Simulation summary

monoclinic AgHg2InSe4 in Cm
functional: r²SCAN+rVV10
elastic stiffness C46: -0.7 GPa

hexagonal Sc3Ru3AsP2 in P-62m
functional: r2SCAN meta-GGA
elastic stiffness C11: 323 GPa
elastic stiffness C12: 106 GPa
elastic stiffness C13: 120 GPa
elastic stiffness C33: 298 GPa
elastic stiffness C44: 97.2 GPa